Calculated properties

ion-pair production in the gas phase (e + AsO(OH)2 → As(OH)2⁺ + O⁻ + e) / PBE0-D3(BJ)//ωB97X-D3(BJ) (remark: not checked against measurements) / thermochemical threshold energy at 0 K: 9.76 eV
gas-phase dissociative ionization e⁻ + c-C4H7F → C4H6F⁺ (SMILES F[C]1CCC1) + H + 2 e⁻, parent molecule: fluorocyclobutane / CCSD(T)//ωB97X-D3(BJ) / thermochemical threshold energy at 0 K: 11.32 eV
the gas-phase dissociative electron attachment e⁻ + ClO3F → ClO3⁻ + F / ωB97M-V//ωB97X-D3(BJ) (remark: not checked against measurements) / thermochemical threshold energy at 0 K: -1.37 eV
gas-phase dissociative ionization e⁻ + In(EtCp)Me2 → In(EtCp)Me + CH3⁺ + 2 e⁻ / B2GP-PLYP-D3(BJ)//ωB97X-D3(BJ) (remark: not checked against measurements) / thermochemical threshold energy at 0 K: 12.22 eV
ion-pair production in the gas phase (e + BOBr → BBr⁺ + O⁻ + e) / ωB97M-V//ωB97X-D3(BJ) (remark: not checked against measurements) / thermochemical threshold energy at 0 K: 16.53 eV
ion-pair production in the gas phase (e + RhOI2 → RhOI⁺ + I⁻ + e) / PBE0-D3(BJ)//ωB97X-D3(BJ) (remark: not checked against measurements; a ground state's spin is unsure) / thermochemical threshold energy at 0 K: 8.12 eV
gas-phase DEA pathway of B(SiH3)2 with B(SiH3)⁻ as the ionic fragment and SiH3 as the neutral fragment / PBE0-D3(BJ)//ωB97X-D3(BJ) (remark: not checked against measurements) / thermochemical threshold energy at 0 K: 2.38 eV
the gas-phase dissociative electron attachment e⁻ + PH2I → PH2 + I⁻ / B2GP-PLYP-D3(BJ)//ωB97X-D3(BJ) (remark: not checked against measurements) / thermochemical threshold energy at 0 K: -0.84 eV
gas-phase ion-pair formation e⁻ + SiCl2(PMe3) → SiCl2⁻ + PMe3⁺ + e⁻ / r2SCAN-D4//ωB97X-D3(BJ) (remark: not checked against measurements) / thermochemical threshold energy at 0 K: 7.39 eV
gas-phase dissociative ionization e⁻ + Mo(O)MeCl → MoOCl⁺ + CH3 + 2 e⁻ / CCSD(T)//ωB97X-D3(BJ) (remark: not checked against measurements; some of this molecule's thresholds have a large triples correction) / thermochemical threshold energy at 0 K: 11.11 eV
the gas-phase dissociative electron attachment e⁻ + GeOF → GeF⁻ + O / CCSD(T)//ωB97X-D3(BJ) (remark: not checked against measurements) / thermochemical threshold energy at 0 K: 3.06 eV
the gas-phase dissociative electron attachment e⁻ + SnOBr → SnO⁻ + Br / PBE0-D3(BJ)//ωB97X-D3(BJ) (remark: not checked against measurements) / thermochemical threshold energy at 0 K: 0.87 eV
gas-phase ion-pair formation e⁻ + GaMe2I → GaMe2⁺ + I⁻ + e⁻ / B2GP-PLYP-D3(BJ)//ωB97X-D3(BJ) (remark: not checked against measurements) / thermochemical threshold energy at 0 K: 6.43 eV
gas-phase dissociative ionization e⁻ + ZnMe(OH) → Zn(OH) + CH3⁺ + 2 e⁻ / PBE0-D3(BJ)//ωB97X-D3(BJ) (remark: not checked against measurements) / thermochemical threshold energy at 0 K: 13.13 eV
gas-phase EI fragmentation pathway Si(SiCl3)Cl2 + e⁻ → [SiCl2]⁺ + SiCl3 + 2e⁻ / r2SCAN-D4//ωB97X-D3(BJ) (remark: not checked against measurements) / thermochemical threshold energy at 0 K: 10.99 eV
dissociative electron attachment to gas-phase W(OH) giving W⁻ + OH / ωB97M-V//ωB97X-D3(BJ) (remark: not checked against measurements; includes a large, rough spin-orbit shift; a ground state's spin is unsure) / thermochemical threshold energy at 0 K: 3.59 eV
gas-phase reaction e + RhOBr2 → RhOBr + Br⁺ + 2e / PBE0-D3(BJ)//ωB97X-D3(BJ) (remark: not checked against measurements) / thermochemical threshold energy at 0 K: 14.20 eV
gas-phase ion-pair formation e⁻ + Al(allyl)2 → Al(allyl)⁺ (rearranged) + allyl⁻ + e⁻ / CCSD(T)//ωB97X-D3(BJ) (remark: not checked against measurements) / thermochemical threshold energy at 0 K: 8.37 eV
ion-pair production in the gas phase (e + MoO2ClI → MoO2I⁺ + Cl⁻ + e) / r2SCAN-D4//ωB97X-D3(BJ) (remark: not checked against measurements) / thermochemical threshold energy at 0 K: 9.67 eV
the gas-phase dissociative electron attachment e⁻ + TiH(NHMe)3 → TiH(NHMe)2⁻ + NHMe / ωB97M-V//ωB97X-D3(BJ) (remark: not checked against measurements) / thermochemical threshold energy at 0 K: 3.26 eV
the gas-phase dissociative electron attachment e⁻ + Zn(SMe)2 → Zn(SMe) + SMe⁻ / r2SCAN-D4//ωB97X-D3(BJ) (remark: not checked against measurements) / thermochemical threshold energy at 0 K: 1.50 eV
gas-phase dissociative ionization e⁻ + GeMe2Cl2 → GeMe2Cl⁺ + Cl + 2 e⁻ / CCSD(T)//ωB97X-D3(BJ) (remark: not checked against measurements) / thermochemical threshold energy at 0 K: 11.24 eV
gas-phase dissociative electron attachment e⁻ + GeEtCl3 → GeEtCl2 + Cl⁻ / B2GP-PLYP-D3(BJ)//ωB97X-D3(BJ) (remark: not checked against measurements) / thermochemical threshold energy at 0 K: 0.49 eV
loss of Cl⁻ from RhCl3 on gas-phase electron attachment to leave neutral RhCl2 / CCSD(T)//ωB97X-D3(BJ) (remark: not checked against measurements; a ground state's spin is unsure) / thermochemical threshold energy at 0 K: -1.46 eV